| Formula | System | Method | Remark | Result |
|---|---|---|---|---|
| a free-standing (011) film of 8 cation layers cut from polar orthorhombic (Pca21) HfO2 | polar axis c, with 1 × (O replaced by N on the positive face and O replaced by F on the negative face) per 37 Å² cell | r²SCAN+rVV10 | not checked against measurements | mean bond length of N bound to 4 cations (inside the film) 2.13 Å; mean Bader charge of N bound to 4 cations (inside the film) -1.63 e |
| freestanding Hf0.5Zr0.5O2 membrane with (111) faces and 5 cation layers, derived from the monoclinic P21/c polymorph | Hf and Zr on alternate atomic planes, top and bottom surfaces each with 4 O exchanged for 4 NH per 49 Å² cell | r²SCAN+rVV10 | not checked against measurements; sensitive to the arrangement of H | mean bond length of N bound to 4 cations (at the face with the higher vacuum level) 2.14 Å; mean Bader charge of N bound to 4 cations (at the face with the higher vacuum level) -1.70 e; mean bond length of NH bound to 3 cations (at the face with the higher vacuum level) 2.27 Å; mean Bader charge of NH bound to 3 cations (at the face with the higher vacuum level) -1.26 e; mean bond length of NH2 bound to 2 cations (at the face with the higher vacuum level) 2.33 Å; mean Bader charge of NH2 bound to 2 cations (at the face with the higher vacuum level) -0.66 e |
| free-standing (110) slab of tetragonal (P42/nmc) ZrO2 with 6 cation layers | 2 O replaced with 2 NH per face per 26 Å² surface unit cell, indices based on a 3.6 × 3.6 × 5.2 Å unit cell | r²SCAN+rVV10 | not checked against measurements; it may have no barrier to the lower form; only metastable | mean bond length of N bound to 4 cations (at the surface) 2.17 Å; mean Bader charge of N bound to 4 cations (at the surface) -1.66 e; mean bond length of NH2 bound to 2 cations (at the surface) 2.40 Å; mean Bader charge of NH2 bound to 2 cations (at the surface) -0.68 e; mean bond length of O bound to 2 cations (at the surface) 2.04 Å; mean Bader charge of O bound to 2 cations (at the surface) -1.30 e |